Task: estimate the DFT-HSE06 result for the (0 0 1) surface of perovskite CoYbO₃ (10.0-Å-thick slab) (remark: 4f levels left out).
Answer: calculated bandgap 2.91 eV

Q: What does DFT-HSE06 give for the (1 1 0) surface of Zn₅Zr₄Hf (space group P4/mmm) (7.0-Å-thick slab)?
A: The WF is 4.19 eV.